DFT results

SiH$_3$Cl adsorbed on F-precovered (15.7 nm⁻²) Si-terminated TaSi$_2$(10-12), periodic surface cell of 1.53 square nanometres
functional: rev-vdW-DF2
remark: the surface itself rearranges; the layer rearranges into a lower form than its reference; an adsorbed state may be short-lived; it may split as it lands; the layer has a lower arrangement that the search missed; the search may have missed a lower arrangement of the layer; may include a further rebuilding of the surface
maximum Si–H bond distance in the adsorbate: 1.49 Å
d_Si–Cl of the adsorbed species: 2.09 Å